Calculated properties

Compound; Space group; Case; Theory; Remark; Result
VZr₂Te₆; No. 12; freestanding sheet, number of layers: 1; DFT-LDA; -; net magnetization 0.2 Bohr magnetons per atom
TaZr₂C₂; No. 15; neutral Zr self-interstitial, pure-element reservoirs, 30-atom supercell; r2SCAN-L; doubtful: it includes the strain energy of another functional's geometry; energy of formation 4.9 eV
(10-11)-oriented Al₂Mn₂V₃ surface; No. 166; film 3.5 angstroms in thickness; DFT (PBEsol); -; "DOS near EF (about ±0.2 eV) 1.100 states/eV per atom; spin polarisation near the Fermi level 4.91 %; largest local spin magnetic moment μ_spin 3.505 μ_B"
Bi₄Sc₅Se; -; (001)-oriented slab, ≈15-Å-thick layer with the outermost Bi substituted by As, indices in the ordered crystal's lattice basis; hybrid DFT (HSE06); -; DOS near EF (about ±0.2 eV) 0.217 states/eV per atom